Simulation summary

With r2SCAN, we obtain for the (10-11) surface of MoP (space group P-6m2) a surface energy of 2.11 J/m².
Calculations on orthorhombic Ga2Fe3Mn3 (space group Pmmm) with r2SCAN yield a volume of 13.1 Å³ per atom.
Calculations on monoclinic Sn5Cd5Ag12EuSiTe12Se12 (space group C2) with HSE06 yield a calculated band gap of 0.65 eV.
With the study of a defect (r²SCAN+rVV10, against HSE06's band edges, with one trapped carrier's self-interaction removed), we obtain for P_S in triclinic Mg18GeSe6S13 (space group P1) a defect's formation energy in mid-gap, under the growth that favours it of 0.88 eV.
With r2SCAN, we obtain for hexagonal IrHoSb (space group P-62m) a density of 12.73 g/cm³ and a states at Fermi level of 0.511 per eV per atom.
Calculations on cubic Al8Co4Sc3 (space group Fm-3m) with r2SCAN yield a largest atomic moment of 0.97 μB, a magnetisation of 0.08 T and a size of the spin polarisation at Fermi level of 20 %.
With r2SCAN, we obtain for Th3PuTiN5 (space group Imm2) (remark: the magnetic order is undecided) a net moment of 0.00 μB per atom.
With r2SCAN, we obtain for MgCdS2 (space group Pna21) a volume of 23.9 Å³ per atom.
With r2SCAN, we obtain for orthorhombic AgCa (space group Cmcm) a calculated band gap of 0.00 eV.
With r2SCAN, we obtain for BaV2O6 (space group C222) an energy of formation of -2.84 eV per atom. In the lab, BaV2O6 (C222) shows a formation enthalpy of -2282 kJ/mol (298 K).
With r²SCAN+rVV10, we obtain for monoclinic cadmium tin diarsenide (CdSnAs2) (space group P2/m) an energy above competing phases of 72 meV/atom.
Calculations on Pt4Bi3Sb5 (space group P-1) with r2SCAN yield a density of 11.43 g/cm³, an energy above competing phases of 12 meV/atom, a cohesive energy of 3.95 eV/atom and a states at Fermi level of 0.12 per eV per atom.
With r2SCAN, we obtain for trigonal V6Hf3C8 (space group P-31m) (non-spin-polarized) a shear modulus of 176 GPa and a Young's modulus of 424 GPa.
With r2SCAN, we obtain for the (100) surface of Ruddlesden-Popper Ti2Ca3O7 a surface energy of 0.92 J/m².
Calculations on the (310) surface of brownmillerite-type C2A with r2SCAN (remark: may be polar) yield a surface energy of 1.64 J/m².
Calculations on monoclinic cesium trichlorotitanate(III) (CsTiCl3) (space group C2/m) with r²SCAN+U yield a bulk modulus of 16 GPa.